First-principles data

Cd2Hg4S3Te3 (P3m1, No. 156), Bi replacing S (next to 3 Cd and 1 Hg), 1 in 9 / MACE-MPA-0 (machine-learned potential) / substitution energy E_sub 1.24 eV